Computed values

compound	symmetry	case	theory	remark	result	experimental value
tetragonal GaLiBa<sub>2</sub>O<sub>4</sub>	P4/mmm	-	DFT (PBEsol)	-	volume 15.6 Å³/atom	-
monoclinic Zn<sub>3</sub>MgO<sub>4</sub>	Pm	-	DFT (PBEsol)	-	volume 11.9 Å³/atom	-
hexagonal MoSiC<sub>2</sub>	P6<sub>3</sub>mc	-	DFT (PBE)	doubtful: it includes the strain energy of another functional's geometry	E<sub>f</sub> 0.27 eV atom⁻¹	-
trigonal Li<sub>2</sub>F	P-3m1	-	DFT (PBE)	-	density of states N(E) averaged over approximately E<sub>F</sub> ± 0.2 eV 0.136 states/eV per atom; isotropic shear modulus μ (Hill approximation) 15.11 GPa; isotropic Young's modulus in the Voigt–Reuss–Hill (VRH) scheme 39.10 GPa; elastic stiffness c11 73.73 GPa; elastic stiffness c12 22.49 GPa; elastic stiffness c13 -0.23 GPa	-
tetragonal NbHfCN	P4/mmm	on the lattice of TiNbCN	DFT (PBEsol)	-	Debye temperature from elastic constants 697.6 K	-
AgP2BiSe6	-	sheet	PW91	doubtful	VBM depth below vacuum 5.78 eV	-
perovskite KZnF3	Pm-3m	-	DFT (PBE)	-	direction-averaged optical dielectric constant 2.370; direction-averaged n(0) 1.540; birefringence n<sub>∥</sub> − n<sub>⊥</sub> relative to the optic axis 0.000	electronic permittivity = 2.34 (cubic perovskite), refractive index = 1.53 (at 589 nm)
Zr4NbO10	Immm	-	r2SCAN meta-GGA	-	density of states N(E) averaged over approximately E<sub>F</sub> ± 0.4 eV 0.320 states/eV per atom	-